Simulation summary

An Al-for-Hg substitution in triclinic Ga₂HgS₂Se₂ in P1 (substitution level 1/5) was studied in BEEF-vdW, where its calculated widest band gap in the vicinity of the Fermi level equals 1.363 eV and its calculated energy separation between the highest filled and lowest empty states equals 0.000 eV.
Al substituting for Ge (site 5 of 5) in GeC in P3m1 (1 in 15) was studied in r²SCAN, where its unit cell dimension a equals 3.229 Å, its lattice parameter c equals 13.24 Å, its mean dopant–neighbour distance over the 4 closest atoms equals 2.001 Å and its relative change in mean atomic volume equals 0.155 %.